Simulation summary

Formula; Theory; Remark; 0 K thermochemical threshold energy [eV]
gas-phase dissociative ionization e⁻ + ZrCp(OH) → ZrCp⁺ + OH + 2 e⁻; PBE0-D3(BJ)//ωB97X-D3(BJ); not checked against measurements; 10.92
gas-phase dissociative attachment (e + ScCl3(C2H4) → C2H4 + ScCl3⁻); B2GP-PLYP-D3(BJ)//ωB97X-D3(BJ); not checked against measurements; -0.90